Relaxed structures from a DFT study of Tc on Al's site in Al2O3 (R-3c)

They can include metastable forms and reference structures, such as a clean host or a free molecule. Learned potentials proposed many of the starting structures, and made any amorphous part.

A periodic cell (Al75O114Tc, charge -1, net moment 1 μB), relaxed in r2SCAN:
190
Lattice="4.7594 10.9914 -4.332 7.1392 -9.6175 -4.332 -11.8986 -1.3739 -4.332" pbc="T T T"
O -0.729 -1.481 -11.912
O 1.648 0.113 -11.918
O -0.919 1.374 -11.912
Al 0.001 0.002 -11.069
Al 0.005 -2.748 -10.589
Al -2.382 1.369 -10.591
Al 2.382 1.37 -10.594
O -1.652 -5.388 -9.75
O 5.495 -1.268 -9.752
O 3.297 -0.026 -9.784
O 5.487 1.255 -9.781
O 3.103 2.864 -9.782
O 0.913 4.118 -9.752
O -3.835 -4.125 -9.747
O 0.924 -4.115 -9.74
O -1.639 -2.868 -9.744
O 3.111 -2.859 -9.746
O -3.971 -1.296 -9.75
O 0.729 -1.263 -9.746
O -1.448 0 -9.745
O -4.02 1.261 -9.749
O 0.733 1.262 -9.748
O -1.648 2.857 -9.748
O -3.815 4.135 -9.74
O -1.643 5.388 -9.743
Al -4.76 -5.496 -8.904
Al 0.002 -5.495 -8.912
Al -2.361 -1.382 -8.906
Al 2.379 -1.371 -8.906
Al 7.145 -1.374 -8.902
Al -4.74 2.747 -8.903
Al -0.004 2.742 -8.902
Al 4.759 2.748 -8.93
Al -2.38 6.869 -8.904
Al -4.762 -8.243 -8.419
Al -2.378 -4.126 -8.423
Al 2.382 -4.12 -8.419
Al -4.753 -0.033 -8.414
Al 0.005 0.001 -8.418
Al 4.765 -0.026 -8.446
Al 9.515 0.004 -8.418
Al -2.376 4.126 -8.422
Al 2.354 4.129 -8.447
Al -4.758 8.247 -8.423
O 3.964 1.412 -7.701
O 6.313 2.727 -7.701
O 4 4.104 -7.701
O -0.923 -9.618 -7.597
O -3.112 -8.355 -7.59
O -5.49 -6.759 -7.576
O -0.729 -6.757 -7.597
O -3.305 -5.499 -7.587
O 1.459 -5.494 -7.59
O -5.487 -4.24 -7.578
O -0.726 -4.233 -7.586
O 4.03 -4.232 -7.576
O -3.1 -2.648 -7.571
O 1.649 -2.639 -7.58
O 6.411 -2.64 -7.579
O -0.918 -1.377 -7.58
O 3.838 -1.389 -7.59
O 8.602 -1.38 -7.587
O -3.104 -0.118 -7.576
O 1.646 -0.117 -7.58
O 6.413 -0.121 -7.586
O -5.482 1.485 -7.586
O -0.737 1.484 -7.587
O 8.796 1.484 -7.579
O 1.448 2.75 -7.586
O -3.295 2.75 -7.58
O -0.733 4.011 -7.579
O 8.802 4.018 -7.59
O -7.865 5.615 -7.576
O -3.104 5.611 -7.578
O 1.637 5.613 -7.59
O -5.677 6.882 -7.571
O -0.921 6.869 -7.576
O -3.105 8.131 -7.587
O -5.67 -1.4 -7.537
O -5.472 4.033 -7.537
Al -2.377 -6.872 -6.753
Al 2.376 -6.872 -6.753
Al -7.139 1.374 -6.765
Al -2.38 9.621 -6.753
Al -7.14 -6.868 -6.735
Al -4.753 -2.76 -6.729
Al 0.001 -2.751 -6.737
Al 4.761 -2.749 -6.735
Al 9.521 -2.749 -6.739
Al -2.382 1.372 -6.739
Al 2.397 1.388 -6.73
Al 7.118 1.382 -6.73
Al -4.752 5.507 -6.729
Al -0.002 5.495 -6.735
Al 4.762 5.473 -6.73
Al 2.382 -9.613 -6.262
Al -4.759 -5.499 -6.258
Al -0.005 -5.496 -6.262
Al 4.756 -5.495 -6.258
Al -7.129 -1.377 -6.259
Al -2.383 -1.379 -6.257
Al 2.376 -1.37 -6.259
Al -9.527 2.741 -6.259
Tc 4.759 2.748 -6.277
Al -4.762 2.758 -6.259
Al -2.378 6.871 -6.257
Al 2.385 6.87 -6.259
Al 7.143 -1.368 -6.248
Al 0.003 2.741 -6.249
Al 7.131 6.87 -6.249
O 3.133 -8.123 -5.452
O -1.671 -5.591 -5.452
O 0.928 -6.868 -5.45
O 5.679 -6.868 -5.414
O 3.109 -5.599 -5.42
O 7.862 -5.603 -5.404
O -8.789 -4.007 -5.415
O -4.031 -4.013 -5.414
O 0.726 -4.015 -5.416
O 5.487 -4.02 -5.411
O -6.218 -2.756 -5.404
O -1.459 -2.748 -5.414
O 3.298 -2.75 -5.416
O -8.787 -1.484 -5.418
O -4.026 -1.491 -5.408
O 0.724 -1.495 -5.413
O 5.489 -1.512 -5.408
O -6.409 0.112 -5.421
O -1.665 0.105 -5.412
O 3.101 0.102 -5.417
O 0.863 1.339 -5.418
O -8.597 1.372 -5.421
O -3.841 1.376 -5.418
O -6.412 2.637 -5.421
O -1.655 2.635 -5.415
O -4.024 4.236 -5.404
O 0.705 4.246 -5.408
O -1.466 5.501 -5.411
O 3.297 5.506 -5.417
O 0.729 6.762 -5.416
O 5.487 6.826 -5.418
O 3.103 8.363 -5.413
O 0.919 9.622 -5.416
O 5.797 1.209 -5.346
O 2.907 2.618 -5.346
O 5.573 4.416 -5.346
Al 4.757 -8.246 -4.574
Al -2.377 -4.123 -4.574
Al 2.376 -4.116 -4.57
Al -9.521 0.001 -4.58
Al -4.76 -0.002 -4.58
Al -0.016 -0.013 -4.574
Al 4.749 -0.017 -4.571
Al -2.379 4.122 -4.572
Al 2.37 4.139 -4.571
Al 4.756 8.264 -4.574
Al 2.399 -6.852 -4.115
Al -4.76 -2.751 -4.087
Al -0.002 -2.753 -4.086
Al 4.761 -2.754 -4.09
Al -7.139 1.374 -4.108
Al -2.384 1.374 -4.091
Al 2.348 1.384 -4.082
Al -0.006 5.497 -4.09
Al 4.784 5.517 -4.082
O 1.657 -5.378 -3.254
O 1.653 -2.852 -3.255
O -5.487 -1.265 -3.258
O -3.303 -0.003 -3.254
O -5.488 1.261 -3.265
O 4.027 1.256 -3.254
O -3.11 2.863 -3.255
O 3.834 4.127 -3.255
O -0.924 -4.116 -3.247
O 3.84 -4.119 -3.247
O -3.11 -2.857 -3.248
O -0.733 -1.265 -3.248
O 4.029 -1.27 -3.248
O 1.449 -0.002 -3.244
O -0.743 1.26 -3.239
O 1.622 2.862 -3.205
O -0.929 4.123 -3.246
O 1.645 5.389 -3.248
Al -2.383 -1.374 -2.405
Al 2.379 -1.372 -2.407
Al -0.014 2.748 -2.397
Al -0.003 0.004 -1.925
O 0.923 -1.359 -1.08
O -1.651 -0.111 -1.082
O 0.721 1.483 -1.076
